Simulation summary

## amorphous InZnO_x (In/Zn = 1/5), Zn atom (with a share of the trapped electrons; neighbours O at 1.98, 1.99 and 2.00 Å; nearest metal In at 2.60 Å; 2.25 Å from the defect) at interstitial H (charge -1; as a hydroxyl; nearest metals Zn at 2.3 Å, Zn at 2.3 Å, Zn at 2.6 Å, Zn at 2.7 Å and Zn at 2.9 Å)
LAK on r2SCAN geometries results
remark: such values missed their lab check; a learned potential made the glass; it may ionize in a larger cell; metals trap two of the electrons, and in HSE06 such forms are almost never as stable as charge +1
⁶⁷Zn NMR quadrupolar coupling parameter C_Q: -7.8 MHz
ηQ: 0.66

## reaction Rh(CH2CHCH2)3(g) + Al(CH3)3(g) + 7/3 H2(g) → RhAl(s) + 29/9 CH3CHCH2(g) + 7/3 CH4(g)
RPBE//rev-vdW-DF2 results
remark: this method missed its lab check, putting depositions too far uphill
reaction energy (electronic): -5.94 eV
reaction free energy ΔG(T = 200 °C, pi = 1 bar for each gas): -6.54 eV
reaction free energy ΔG(T = 300 °C, pi = 1 bar for each gas): -6.74 eV
reaction free energy ΔG(T = 400 °C, pi = 1 bar for each gas): -6.92 eV

## ZnO (P63mc) with H on 2.78% of the O sites (1.2×10²¹ cm⁻³), periodic array of neutral dopants, at the undoped r2SCAN lattice, site symmetry 3m, no spin-orbit coupling
HSE06 on r2SCAN geometries results
remark: not checked against measurements; another form is close in energy, and other methods may prefer it
Fermi energy measured from the bottom of the conduction band in the dopant-free host with as many added electrons and a uniform neutralizing background: 1.214 eV

## BN (F-43m), Ta on B's site, charge +2
PBEsol (partly with r2SCAN force constants) + T-matrix results
remark: not checked against measurements; the defect's scattering is probably a little low; a weak resonance can come from the cell's size; from a small supercell, whose images affect the defect strongly
phonon frequency at the scattering resonance: 3.7 THz

## F-covered AlN(10-10) at a coverage of 4.3 F atoms/nm², starting from the clean surface, 0.93 nm² slab cell
HSE06//r2SCAN+rVV10 results
remark: a rebuilt layer, which a real surface needn't reach
valence-band maximum (VBM) of the upper half-slab on the absolute vacuum scale: -5.94 eV
vacuum-referenced CBM projected on the upper half of the slab: -3.63 eV

## step in which surface-bound cyclopentadienyl reacts with one O adatom to leave the CCHCHCHCH ring and OH bound to Ru(10-15)
r2SCAN+rVV10//rev-vdW-DF2 results
remark: the same calculation in rev-vdW-DF2 missed its lab check
ΔE‡ from the separately adsorbed reactants: 1.46 eV

## amorphous Si3N4 with 4.3 NH2 and 4.3 NH per nm², reaction N-H* + EtI → N-C2H5* + HI (EtI = iodoethane), 1.16 nm² cell, gas at 10 Pa
transition-state theory on r2SCAN+rVV10 results
remark: this method missed its lab check on sticking probabilities; its edge-sharing tetrahedra may be unusually reactive; one patch of a glass that a learned potential made; the adsorbed product is no minimum; the slab has a lower form
log10 of the net rate per site in s⁻¹ at 150 °C, ignoring competing reactions: -8.1
log10 of the net rate per site in s⁻¹ at 250 °C, ignoring competing reactions: -6.5
log10 of the net rate per site in s⁻¹ at 350 °C, ignoring competing reactions: -5.4
log10 of the net rate per site in s⁻¹ at 450 °C, ignoring competing reactions: -4.6

## gaseous AsO2F, name: fluorodioxoarsenic
CCSD(T)//ωB97X-D3(BJ) results
remark: not checked against measurements
VIE: 12.83 eV
ionization energy (adiabatic): 12.32 eV
electron affinity at the fixed neutral geometry: 1.26 eV
electron affinity E(optimized neutral) − E(optimized anion): 2.80 eV
first VDE of the corresponding monoanion: 3.97 eV

## diamond-cubic germanium (Fd-3m), substitutional Mo atom (Mo_{Ge}), overall spin moment 2 μB when the defect charge is 0, 1 μB when it is -1
r²SCAN results
remark: the spin is unsure; one charge would lose its carrier to a band; this method missed its lab check
acceptor ionization energy (0/-): 0.55 eV
trap depth Ec − Et (0/-): -0.10 eV

## tetragonal (P42/nmc) Hf0.5Zr0.5O2 with Ge on 9.38% of the cation sites, stress-free, one quasi-random Zr15Hf14Ge3O64 cell
r²SCAN results
remark: not checked against measurements; the tetragonal cell is distorted, and is tetragonal only on average
mean high-frequency relative permittivity: 4.80

## otherwise clean GaN(10-10), with one In atom in the nearest like top site that isn't bonded to the site, reaction H* + H* → H2(g) (recombinative desorption) at two bonded surface atoms (Ga-H and N-H), in-plane supercell area 1.32 nm²
r2SCAN+rVV10 results
ZPVE correction to the activation barrier: -0.16 eV
zero-point vibrational contribution to the energy of reaction to the separated products: -0.24 eV

## gas-phase reaction TaCl2(OiPr)3 → TaCl2(OiPr)2 + OiPr
a collision-limit estimate on ωB97M(2)//PBE0-D3(BJ) results
remark: not checked against measurements
log10(k∞,max/s⁻¹) at 200 °C: -28.0
log10(k∞,max/s⁻¹) at 300 °C: -19.5
log10(k∞,max/s⁻¹) at 400 °C: -13.5